| Compound | Case | Method | Remark | Result |
|---|---|---|---|---|
| α-cristobalite SiO2(101) surface with 4.9 single silanols/nm² | etch step (*O)3Si(CH3) + HF(g) + H2O(g) → (*O)2SiF(CH3) + *OH + H2O(g) (HF breaking the Si-O back bond, with H2O as the proton's relay), simulation cell of 1.63 nm² | r2SCAN+rVV10 | this method missed its lab check on barriers | Ea (from the adsorbed state) 1.61 eV; ΔETS vs. isolated reactants 0.19 eV; reverse barrier height (from an intermediate state) 0.11 eV |
| otherwise clean Si(001)-(2×1) surface | reaction SiH2Cl* → SiHCl* + H* (decomposition of an adsorbed fragment; the group's H moves to a surface Si atom that is three or more bonds from its site, and its Si atom bonds to a surface Si atom that is two bonds from its site) at the two atoms of one dimer (Si-SiH2Cl and Ge-Cl), A = 2.36 nm² per surface cell | HSE06-D3(BJ)//r2SCAN+rVV10 | r2SCAN+rVV10 missed its lab check on barriers; a bare dimer is flat rather than buckled in some state; a spin crossing wasn't calculated; its electronic state is in doubt | activation barrier 1.01 eV; Ea,rev 1.53 eV |